Task: estimate the DD-PBE0 on HSE06 geometries result for Cu on Ga's site in wurtzite GaN (space group P63mc) (charge -1, spin 1/2, about Cs symmetry, nucleus: N with 3 Ga at 1.92 Å and 1 Cu at 1.96 Å, 1.96 Å from the atom with the most spin).
Answer: isotropic ¹⁴N hyperfine coupling a 26.3 MHz, axial ¹⁴N hyperfine coupling b (A∥ = a + 2b) 8.20 MHz, quadrupole coupling eQVzz/h of ¹⁴N 0.33 MHz and net spin on the atom (in its Voronoi cell) 0.163 electrons

Task: estimate the optB88-vdW//rev-vdW-DF2 result for Ru(CH2CHCHCH2)(PhEt) adsorbed on Ru(10-11) (PhEt: ethylbenzene) (remark: the same calculation in rev-vdW-DF2 missed its lab check).
Answer: adsorption energy (negative if bound) -4.84 eV and formation energy (against Ru(s), CH4(g) and H2(g)) 8.19 eV

Q: What does RPBE//r2SCAN+rVV10 give for H-passivated Si(111) (one H per top Si atom) in which 2.6 H/nm² have been swapped for I (lateral cell area of 1.15 nm²) (remark: r2SCAN+rVV10 missed its lab check on level shifts)?
A: The shift of the vacuum level from the unmodified surface (against the potential deep in the slab) is 0.35 eV.

Task: estimate the rev-vdW-DF2 result for Al(CH3CH(CH2)CH3)3/Al3Ti(110) (Al-terminated).
Answer: zero-point energy change on adsorption 0.02 eV, net Bader charge on the adsorbate -0.47 e, work function change on adsorption (one adsorbate per 1.87 nm²) -0.21 eV and highest harmonic wavenumber of the adsorbate 3003 cm-1

Q: What does a mean-field microkinetic model on rev-vdW-DF2 (worse than guessing on published processes) give for thermal ALD of Ni2Si on Ni-terminated δ-Ni2Si(100) (axes b < a < c) from NiCp(NO), then SiH3Cl (doses: 10 Pa for 2 s then 100 Pa for 10 s, with 5 s purges) (remark: this model missed its lab check; the precursor already loosens a ligand as it lands; the model has no sink for the precursor's carbon, so any that stays limits growth; some by-products' volatility is assumed; saturation is unsure, as dense layers rebuild the surface; no growth of Ni2Si, with solid Si3N4 favoured; that may be false, as this functional puts deposition too far uphill)?
A: The net Ni growth per cycle (100 °C) is 0.00 atoms/nm² and the net Si growth per cycle (100 °C) is 0.00 atoms/nm².

Q: What does ωB97X-D3(BJ) give for gaseous Ni(OAc)2⁻ (doublet, anion of: bis(acetato)nickel)?
A: The zero-point energy is 2.756 eV.

Task: estimate the r2SCAN+rVV10 result for an inhibitor layer of bis(dimethylamino)dimethylsilane (bound by SiMe2(NMe2)2 + H* → SiC4H12N* + C2H7N) on amorphous TiO2 with 4.1 OH/nm² (lateral cell area: 1.46 nm²) (remark: this method missed its lab check on layers' densities and losses; one patch of a glass that a learned potential made).
Answer: saturation coverage (until sites run out or further molecules gain over 0.6 eV less than the first) 2.0 molecules per nm²

Q: What does PBEsol ΔSCF on r2SCAN+rVV10 geometries give for a C atom (bonded to 3 H and C; one of 2 alike) of intact adsorbed AlMe2(OiPr) on amorphous InGaZnO4 with 6.9 OH groups/nm² (coverage 0.86 × 10¹⁴ cm⁻²) (remark: not checked against measurements; one small patch, and a learned potential made the glass; the surface is metastable, as it has a lower form; a bond of the surface opens)?
A: The core-level C 1s binding-energy shift (relative to C bonded to 3 H and C in gaseous AlMe2(OiPr)) is -0.94 eV.

Q: What does ωB97X-D3(BJ) give for gaseous Ga(allyl)⁻ (doublet, rearranged, anion of: (allyl)gallium) (remark: more diffuse functions might bind the anion more; the ion is at best metastable)?
A: The Hirshfeld charge on the Ga atom is -0.44 e and the Hirshfeld spin population on the Ga atom is 0.84.

Task: estimate the dielectric-dependent range-separated hybrid r2SCAN result for Cl adsorbed on free-standing monolayer 1T-ZrS2 (remark: such values missed their lab check).
Answer: transition level above valence band (+1/-1) 1.27 eV, transition level below conduction band (+1/-1) 1.58 eV and transition level relative to the vacuum level (+1/-1) -6.23 eV

Task: estimate the PBE0-D3(BJ)/SMD//B3LYP-D4 with 12 explicit outer waters result for the formation of [LaF4(H2O)3]⁻ from [LaF3(H2O)5] and F⁻ in aqueous solution with release of 2 H2O (remark: the same calculation in ωB97M-V/SMD missed its lab check; the method's mean absolute error on like measurements is 2.2 log units).
Answer: log10 of the binding constant at 25 °C -1.0

Q: What does r2SCAN+rVV10 give for a freestanding Hf0.5Zr0.5O2 membrane with (011) faces and 8 cation layers, derived from the antipolar orthorhombic Pbca polymorph (indices in the a, b, c = 10.0, 5.2, 5.1 Å setting, Hf/Zr alternating plane by plane, adsorbate-free) (remark: not checked against measurements)?
A: The spacing between cation layers 7 and 8 (counted from the face with the higher vacuum level) is 1.633 Å.